{"formula": "Sc5AlN6", "sg": "P31m", "xc": "DFT (PBEsol)", "softest optical mode frequency at q = 0 (negative if unstable) [cm⁻¹]": 204.6}
{"formula": "potassium silver iodide KAgI2", "sg": "No. 164", "xc": "DFT-LDA", "softest optical mode frequency at q = 0 (negative if unstable) [cm⁻¹]": 63.38}